Computed values

A Zn atom (bonded to 4 O; 3.69 Å from the defect) at interstitial H (charge +1; as a hydroxyl; nearest metals In at 2.6 Å, In at 2.6 Å, Zn at 3.7 Å, Zn at 3.7 Å and Zn at 3.8 Å) in low-density non-crystalline InGaZnO4 (mass density 4.75 g/cm³) was studied in LAK on r2SCAN geometries (remark: such values missed their lab check; a learned potential made the glass), where its ⁶⁷Zn quadrupolar coupling constant C_Q equals 24.0 MHz.